Calculated properties

RuTi$_{2}$ (No. 164) by DFT (PBEsol) => electronic density of states near the Fermi level (within about 0.2 eV) 1.042 states/eV per atom, spin polarisation of the electronic states near the Fermi level -2.25 %, largest local magnetic moment (spin contribution) 0.743 Bohr magnetons
MoRh$_{2}$Zr$_{3}$ (No. 123) by DFT (PBEsol) => electronic density of states near the Fermi level (within about 0.2 eV) 0.666 states/eV per atom, Voigt–Reuss–Hill shear modulus 51.29 GPa, VRH Young's modulus 140.2 GPa, second-order elastic constant C$_{11}$ 249.0 GPa, second-order elastic constant C$_{12}$ 168.8 GPa, second-order elastic constant C$_{13}$ 115.9 GPa
Ti2W2GeSi (P4mm) by hybrid DFT (HSE06) => electronic density of states near the Fermi level (within about 0.2 eV) 0.521 states/eV per atom
Ge3Si2C (I-4m2) by DFT (r2SCAN) => electronic density of states near the Fermi level (within about 0.2 eV) 0.024 states/eV per atom
CaGePdZn (No. 160) by r²SCAN+D3(BJ)-ATM => electronic density of states near the Fermi level (within about 0.2 eV) 0.431 states/eV per atom, average Fermi velocity 5.936 10⁵ m/s, intraband plasma frequency ω$_{p}$ (isotropic average) 4.818 eV, unscreened plasma energy in the basal plane 5.191 eV, Drude plasma energy ħω_p along the c axis 3.968 eV, bulk resistivity × MFP, directional mean 14.57 10⁻¹⁶ Ω m²
Nb$_{3}$V (No. 63) by vdW-DF-C09 => electronic density of states near the Fermi level (within about 0.2 eV) 1.464 states/eV per atom
Ge$_{2}$Hf$_{2}$NbTi (No. 115) by LAK => electronic density of states near the Fermi level (within about 0.2 eV) 0.485 states/eV per atom
Pt2Al3 (I4/mmm), on the lattice of Co2Al3 by DFT-LDA => electronic density of states near the Fermi level (within about 0.2 eV) 0.205 states/eV per atom
AgAu$_{2}$In$_{2}$Ni (No. 5), under biaxial strain of +2% in the (010) plane by DFT-LDA => electronic density of states near the Fermi level (within about 0.2 eV) 0.440 states/eV per atom
Al$_{4}$As$_{2}$BSb$_{3}$ (No. 160) by DFT (PBEsol) => electronic density of states near the Fermi level (within about 0.2 eV) 0.067 states/eV per atom
AlCo$_{2}$CuPt$_{2}$ (No. 99) by DFT-LDA => electronic density of states near the Fermi level (within about 0.2 eV) 0.868 states/eV per atom, spin polarisation of the electronic states near the Fermi level -40.36 %, largest local magnetic moment (spin contribution) 1.870 Bohr magnetons
ErFe2Si2 (I4/mmm), +2% biaxial strain in the (001) plane, other dimensions held by PBEsol+SOC (remark: doubtful) => electronic density of states near the Fermi level (within about 0.2 eV) 2.590 states/eV per atom